First-principles data

According to PBEsol, Cu2HfIn (No. 225) (remark: not checked against measurements) has an electron-phonon coupling constant λ of 0.290, a transport electron-phonon coupling constant λ_tr of 0.336 and a logarithmic average phonon energy ω_log of 11.7 meV.
At the HSE06-D3//r²SCAN+rVV10 level, EtNH2 adsorbed on bare anatase TiO2(101) (adsorbed without dissociation, 0.86/nm²) shows an adsorption energy (negative if bound) of -1.54 eV.
According to rev-vdW-DF2, the reaction Ni(Me-amd)2* → Ni(Me-amd)* + Me-amd* on Si-terminated NiSi2(111) (Me-amd: N,N'-dimethylacetamidinate) (remark: this method puts whole depositions too far uphill) has a reaction energy (each species adsorbed separately) of -1.07 eV.
At the r²SCAN-D4//ωB97X-D3(BJ) level, the gas-phase dissociative ionization e⁻ + SbH2(SiH3) → SbH2⁺ + SiH3 + 2 e⁻ (remark: not checked against measurements) shows a thermochemical threshold energy at 0 K of 11.18 eV.
At the HSE06 on r²SCAN geometries level, a Zn atom (neighbours O at 1.86, 2.06 and 2.08 Å; H at 1.59 Å; nearest metal In at 2.96 Å; 1.59 Å from the defect) at interstitial H (charge -1; as H on metal; nearest metals Zn at 1.6 Å, Zn at 1.7 Å, In at 3.3 Å, Zn at 3.4 Å and Zn at 3.4 Å) in amorphous InGaZnO4 of low density (5.24 g/cm³) (remark: such values missed their lab check; a learned potential made the glass; usually not the lowest form at this charge; the sign means little, as η is near 1) shows a quadrupole coupling C_Q of ⁶⁷Zn of 26.4 MHz and a field-gradient asymmetry η of 0.98.
According to r²SCAN ΔSCF on r²SCAN+rVV10 geometries, a surface Ru atom (bonded to 6 Al and 4 Ru, and to 2 Cl and Mo of the adsorbate; 0.4 Å above the adsorbate-free surface's top heavy atom) beside intact adsorbed MoOCl4 on bare RuAl(110) (coverage 1.00 per nm²) (remark: its lab check passed, but had no case like this; its calibration, in a metal, may not carry over; at best metastable, as a reacted form is lower) has a core-level Ru 3d5/2 binding energy (from the Fermi level, calibrated to one measured line) of 279.21 eV.
According to transition-state theory on rev-vdW-DF2//r²SCAN+rVV10, the reaction MoCl5 → MoCl4* + Cl* at a full inhibitor layer of butylphosphonic acid (bound by BuPO3H2 + OH* → PC4H10O3* + H2O; 5.4 per nm²) on amorphous Al2O3 with 7.2 OH per 100 Å² of surface (1.11 nm² supercell, gas pressure 10 Pa) (remark: not checked against measurements; from a constrained structure, not a true saddle; one patch of a glass that a learned potential made; the final products' energy is unknown; the reference layer relaxed to a lower form; the slab has a lower form; with estimated vibrations) has a log10 of the net rate per site in s⁻¹, ignoring competing reactions (250 °C) of -92.5, a log10 of the net rate per site in s⁻¹, ignoring competing reactions (400 °C) of -72.4 and a log10 of the net rate per site in s⁻¹, ignoring competing reactions (550 °C) of -59.7.
At the r²SCAN+rVV10 level, a single Mo adatom on two layers of pseudomorphic W on Mo(110) (remark: the added element's arrangement is assumed) shows a distance to the nearest W atom (at the easiest hop's saddle) of 2.38 Å, a height above the clean surface's outermost atom (at the easiest hop's saddle) of 1.89 Å, a Bader charge (at the easiest hop's saddle) of -0.02 e and a magnitude of its Hirshfeld spin moment (at the easiest hop's saddle) of 0.00 μB.